Simulation summary

## Ga2PbPt2 in P6_3/mmc
r2SCAN results
average volume per atom: 19.4 Å3/atom